Calculated properties

Hf₂Sn (#140)
functional: r²SCAN+SOC
density of states within about 0.2 eV of the Fermi energy: 0.333 states/eV per atom